{"compound": "amorphous Nb2O5", "system": "reaction Nb-O + H2 → Nb-H + H-O of one molecule with one Nb-O bond, at one 3.99 Å bond picked for a low transition state, with the attacked Nb bonded to 6 O, and the leaving O to 2 Nb at angles of 55° and 167° to the bond", "method": "r2SCAN+rVV10", "remark": "a learned potential made the glass; other bonds change too; reducing the cations instead may be far more favourable; the attacked bond doesn't fully break; counted from a lower form of the glass", "zero-point correction to the transition-state energy (relative to the free gas and the empty glass) [eV]": 0.09, "zero-point correction to the reaction energy (from the free gas and the empty glass) [eV]": 0.21}
{"compound": "H-covered InN(0001)-2×2 with N adatoms", "system": "reaction NH2(g) + H* → NH3(g) (abstraction by a radical) at a surface N adatom, 1.30 nm² cell", "method": "r2SCAN+rVV10", "zero-point correction to the transition-state energy (relative to the separated reactants) [eV]": 0.07, "zero-point correction to the reaction energy (from the separated reactants to the separated products) [eV]": 0.11}
{"compound": "(0001) surface of β-Si3N4 terminated by NH2 (6.0 nm⁻²) and NH (6.0 nm⁻²)", "system": "etch step (*N)2(*NH)Si(OCH3) + HCl(g) → (*N)2(*NH)SiCl + CH3OH(g) (HCl replacing OCH3), 1.50 nm² cell", "method": "r2SCAN+rVV10", "remark": "the saddle may be that of another motion", "zero-point correction to the transition-state energy (relative to the separated reactants) [eV]": 0.09}
{"compound": "amorphous Si4O5N2", "system": "reaction Si-N + HCl → Si-Cl + H-N of one molecule with one Si-N bond, at one 1.73 Å bond picked as typical, with the attacked Si bonded to 2 O and 2 N, and the leaving N to 3 Si at angles of 107° and 129° to the bond", "method": "r2SCAN+rVV10", "remark": "a learned potential made the glass; the attacked bond doesn't fully break", "zero-point correction to the transition-state energy (relative to the free gas and the empty glass) [eV]": 0.04, "zero-point correction to the reaction energy (from the free gas and the empty glass) [eV]": 0.17}
{"compound": "amorphous La2Si2O7", "system": "reaction Si-O + NH3 → Si-NH2 + H-O of one molecule with one Si-O bond, at one 1.61 Å bond picked as typical, with the attacked Si bonded to 4 O, and the leaving O to 1 Si and 2 La at angles of 95° and 139° to the bond", "method": "r2SCAN+rVV10", "remark": "a learned potential made the glass; other bonds change too; the attacked bond doesn't fully break", "zero-point correction to the transition-state energy (relative to the free gas and the empty glass) [eV]": -0.01, "zero-point correction to the reaction energy (from the free gas and the empty glass) [eV]": 0.11}
{"compound": "amorphous Ga2O3", "system": "reaction Ga-O + NH3 → Ga-NH2 + H-O of one molecule with one Ga-O bond, at one 1.88 Å bond picked as typical, with the attacked Ga bonded to 4 O, and the leaving O to 3 Ga at angles of 123° and 136° to the bond", "method": "r2SCAN+rVV10", "remark": "a learned potential made the glass; other bonds change too; the attacked bond doesn't fully break", "zero-point correction to the transition-state energy (relative to the free gas and the empty glass) [eV]": 0.02, "zero-point correction to the reaction energy (from the free gas and the empty glass) [eV]": 0.15}
{"compound": "BSG (Si30B8O72, B:Si = 4:15)", "system": "reaction B-O + HCl → B-Cl + H-O of one molecule with one B-O bond, at one 1.36 Å bond picked as typical, with the attacked B bonded to 3 O, and the leaving O to 1 B and 1 Si at an angle of 149° to the bond", "method": "r2SCAN+rVV10", "remark": "the glass is a bond-switching model; the attacked bond doesn't fully break", "zero-point correction to the transition-state energy (relative to the free gas and the empty glass) [eV]": 0.02, "zero-point correction to the reaction energy (from the free gas and the empty glass) [eV]": 0.12}
{"compound": "clean r-SnO2(110)", "system": "reaction Hf(NMe2)4 → Hf(NMe2)3* + NMe2* (dissociative adsorption), 1.29 nm² cell", "method": "r2SCAN+rVV10", "remark": "charge probably enters the slab's conduction band, so it's sensitive to the k-mesh and method; its electronic state is in doubt; sensitive to the slab's thickness; the saddle covers only a later part of the step", "zero-point correction to the transition-state energy (relative to the separated reactants) [eV]": -0.04}